{"compound": "diffusion of tungsten along the Σ3 (112)[1-10] symmetrical tilt grain boundary in face-centered cubic rhodium", "method": "r2SCAN", "remark": "this method missed its lab check", "Ea along [1-10], with any defect formation energy included [eV]": 2.87, "Ea along [11-1], with any defect formation energy included [eV]": 2.91, "activation energy in the easiest direction minus the bulk value [eV]": -1.31, "Qgb − Qv + E_seg (minimum over directions, E_seg < 0 for segregation) [eV]": -1.36}
{"compound": "W migration in bulk Ru", "method": "rev-vdW-DF2", "remark": "the same calculation in r2SCAN missed its lab check", "activation energy for diffusion (including any defect formation energy) [eV]": 5.26}